crystal & symmetry & system & functional & remark & result & observed \\
\hline
intermetallic IrAgCd4In2 & R3m & - & DFT (r2SCAN) & - & density of electronic states g(E) within roughly 0.2 eV on either side of the Fermi level 0.320 states/eV per atom & - \\
iridium & - & - & DFT (r2SCAN) & - & density of electronic states g(E) within roughly 0.2 eV on either side of the Fermi level 0.882 states/eV per atom; ⟨vF⟩ 8.178 10⁵ m/s & - \\
NbW & R-3m & - & DFT (LDA) & - & density of electronic states g(E) within roughly 0.2 eV on either side of the Fermi level 1.109 states/eV per atom; relative total energy (Cmmm phase taken as zero) 504.4 meV per atom & - \\
TiIrO4 & Cmmm & +1% uniaxial strain along [001] & DFT (PBE) & - & density of electronic states g(E) within roughly 0.2 eV on either side of the Fermi level 0.378 states/eV per atom & - \\
intermetallic Ru2CoPd & P4/mmm & - & DFT (LDA) & - & density of electronic states g(E) within roughly 0.2 eV on either side of the Fermi level 1.449 states/eV per atom; ⟨vF⟩ 3.177 10⁵ m/s; spin polarization around the Fermi energy -4.67 %; maximum local spin moment 0.916 μ_B & - \\
InBAsSb & R3m & - & DFT (LDA) & - & density of electronic states g(E) within roughly 0.2 eV on either side of the Fermi level 0.364 states/eV per atom; ⟨vF⟩ 8.477 10⁵ m/s & - \\
intermetallic IrAg & P-6m2 & lattice fixed to that of CoAg & WC & - & density of electronic states g(E) within roughly 0.2 eV on either side of the Fermi level 1.220 states/eV per atom; ⟨vF⟩ 3.177 10⁵ m/s & - \\
tetrairon nitride & Pm-3m & - & PW91 & - & density of electronic states g(E) within roughly 0.2 eV on either side of the Fermi level 1.242 states/eV per atom; spin polarization around the Fermi energy -36.35 %; maximum local spin moment 2.852 μ_B & ordered moment = 2 μB (for Fe, face-centre site) \\
lead germanide PbGe3 & P3m1 & lattice fixed to that of SnGe3 & DFT (LDA) & - & density of electronic states g(E) within roughly 0.2 eV on either side of the Fermi level 0.100 states/eV per atom & - \\
intermetallic Li3Mg3Ag2 & Amm2 & ε_biax = +1% in the (001) plane & PBE+D4 & - & density of electronic states g(E) within roughly 0.2 eV on either side of the Fermi level 0.337 states/eV per atom & - \\
platinum telluride PtTe & R-3m & - & rev-vdW-DF2 & - & density of electronic states g(E) within roughly 0.2 eV on either side of the Fermi level 0.487 states/eV per atom; ⟨vF⟩ 7.724 10⁵ m/s & - \\
InSbSe3 & - & sheet & DFT (r2SCAN) & - & density of electronic states g(E) within roughly 0.2 eV on either side of the Fermi level 0.216 states/eV per atom & - \\
Y3Hf3CoHg2 & Amm2 & - & DFT (PBE) & - & density of electronic states g(E) within roughly 0.2 eV on either side of the Fermi level 1.258 states/eV per atom & - \\
NbTaAsP & Imm2 & - & DFT (PBE) & doubtful: the k-mesh, or the interpolation on it, may be too coarse & density of electronic states g(E) within roughly 0.2 eV on either side of the Fermi level 0.150 states/eV per atom & - \\
intermetallic TaWRu2 & Pmmm & under 20 GPa & DFT (PBEsol) & - & density of electronic states g(E) within roughly 0.2 eV on either side of the Fermi level 0.963 states/eV per atom; ⟨vF⟩ 4.625 10⁵ m/s & - \\
manganese zinc telluride MnZnTe2 & R-3m & - & WC & - & density of electronic states g(E) within roughly 0.2 eV on either side of the Fermi level 0.500 states/eV per atom; ⟨vF⟩ 4.926 10⁵ m/s; spin polarization around the Fermi energy -3.83 %; maximum local spin moment 3.492 μ_B & - \\
niobium tungsten molybdenum sulfide NbWMoS6 & - & sheet & optB86b-vdW & - & density of electronic states g(E) within roughly 0.2 eV on either side of the Fermi level 0.365 states/eV per atom & - \\
potassium gadolinium iridium selenide KGdIr2Se6 & P4/mmm & ε_biax = +2.4% in the (001) plane & DFT (PBE) & - & density of electronic states g(E) within roughly 0.2 eV on either side of the Fermi level 0.738 states/eV per atom; spin polarization around the Fermi energy -1.24 %; average in-plane stress (tensile positive) 2.019 GPa & - \\
SnHfP2Br2 & Pm & - & PBE+D3(BJ) & - & density of electronic states g(E) within roughly 0.2 eV on either side of the Fermi level 0.312 states/eV per atom & - \\
Hf2PtCu & P4/mmm & - & DFT (PBE) & doubtful & density of electronic states g(E) within roughly 0.2 eV on either side of the Fermi level 0.769 states/eV per atom & - \\
mercury(I) bromide & Fm-3m & - & rev-vdW-DF2 & - & density of electronic states g(E) within roughly 0.2 eV on either side of the Fermi level 0.590 states/eV per atom; ⟨vF⟩ 6.240 10⁵ m/s; relative total energy (I4/mmm phase taken as zero) 222.0 meV per atom & - \\
tungsten & - & - & r2SCAN+rVV10 & - & density of electronic states g(E) within roughly 0.2 eV on either side of the Fermi level 0.390 states/eV per atom; ⟨vF⟩ 8.632 10⁵ m/s; polycrystalline shear modulus in the Voigt-Reuss-Hill approximation 164.2 GPa; Young's modulus (Voigt–Reuss–Hill average) 421.8 GPa; elastic modulus C11 562.1 GPa; elastic modulus C12 209.3 GPa & shear modulus = 160.6 GPa (bcc), Young's modulus = 400 GPa (bulk), C11 = 523.27 GPa (bcc, single crystal, 300 K), C12 = 198 GPa (bcc, single crystal, 298 K) \\
lithium antimonide LiSb & P4/mmm & - & WC & - & density of electronic states g(E) within roughly 0.2 eV on either side of the Fermi level 0.291 states/eV per atom; ⟨vF⟩ 13.21 10⁵ m/s & - \\
SrPbNb2O6 & P4/mmm & +2% uniaxial strain along [001] & r2SCAN+rVV10 & - & density of electronic states g(E) within roughly 0.2 eV on either side of the Fermi level 0.318 states/eV per atom & - \\